Calculated properties

1. Q³ α-cristobalite SiO<sub>2</sub>(101) surface (4.9 SiOH nm⁻²), band of the antisymmetric C-H stretch of CH3 bonded to N (the higher in wavenumber of 2 such; 6 modes per cell) at the reacting site after the step O-H* + SiMe2(NMe2)2 → O-SiMe(NMe2)2* + CH4, 1.6 nm² surface cell: DFT (PBEsol) (remark: such values missed their lab check in r2SCAN+rVV10; the product may have lower forms) intensity-weighted centroid of the harmonic frequencies 2995 cm-1
2. aluminum nitride, vacancy–H complex (V<sub>Al</sub>–H<sub>i</sub>), charge -2, Cs symmetry, local vibrational mode: the highest of 3, mainly a stretch of N-H: PBEsol at r2SCAN's lattice vibrational frequency in the harmonic approximation 3077 cm-1
3. hydroxylated monoclinic HfO<sub>2</sub>(001) (bridging OH density 7.6 nm⁻²), band of the O-H stretch of OH bonded to three Hf (one mode per cell) at the reacting site after the step O-H* + HfCl4 → O-HfCl3* + HCl, 1.1 nm² surface cell: rev-vdW-DF2 (remark: such values missed their lab check in r2SCAN+rVV10; the product may have lower forms) vibrational frequency in the harmonic approximation 3613 cm-1
4. bare silicon (001) surface with a 2×1 reconstruction, band of the Ge-H stretch of GeH bonded to Ge and two Si (one mode per cell) at the reacting site after the step SiH2Cl2(g) → SiHCl2* + H* (at the two atoms of one dimer (bare Ge and bare Ge)), 2.4 nm² surface cell: DFT (PBEsol) (remark: the product may have lower forms) vibrational frequency in the harmonic approximation 2011 cm-1
5. Ge(100)-(2×1):H,OH (one of each per dimer, OH at the same end of every dimer in a row), band of the antisymmetric deformation of CH3 bonded to N (mixed with the antisymmetric deformation of CH3 bonded to C; scissor of CH2 bonded to C and N; 6 modes per cell) at the reacting site after the step O-H* + Hf(NEtMe)4 → O-Hf(NEtMe)3* + HNEtMe, 1.3 nm² surface cell: DFT (PBEsol) (remark: the product may have lower forms) intensity-weighted centroid of the harmonic frequencies 1414 cm-1
6. 4H-silicon carbide, C–Mg complex (C<sub>Si</sub>–Mg<sub>Si</sub>), 4H polytype, charge 0, C1 but nearly Cs symmetry, local vibrational mode: the 4th highest of 4, mostly of atoms other than the defect's C, in a phonon gap: r2SCAN meta-GGA (remark: its lab check passed, but had no case like this; the ground state's spin is unsure) vibrational frequency in the harmonic approximation 655 cm-1, ω<sub>harm</sub> (¹²C → ¹³C at the defect's C) 654 cm-1
7. α-Al2O3 [R-3c], C on O's site next to Ga on Al's site, charge -2, C1 symmetry, local vibrational mode: the highest of 2: HSE06 at r2SCAN's lattice (remark: its lab check passed, but had no case like this; the structure may be metastable in r2SCAN) vibrational frequency in the harmonic approximation 1004 cm-1
8. amorphous Si2N2O with 1.7 NH2, 3.4 OH and 3.4 NH per nm², band of the Si-N stretch of NH2 bonded to Si (mixed with the motion of the slab's own bonds; antisymmetric Si-N stretch of NH bonded to two Si; 3 modes per cell), 1.2 nm² cell: r2SCAN+rVV10 (remark: such values missed their lab check in r2SCAN+rVV10; one small patch, and a learned potential made the glass) intensity-weighted centroid of the harmonic frequencies 881 cm-1
9. β-silicon nitride [P6<sub>3</sub>/m, no. 176], C–P complex (C<sub>N</sub>–P<sub>Si</sub>), charge 0, C1 symmetry, local vibrational mode: the 2nd highest of 2, mostly of atoms other than the defect's P and C, in a phonon gap: PBEsol at r2SCAN's lattice (remark: its lab check passed, but had no case like this) vibrational frequency in the harmonic approximation 823 cm-1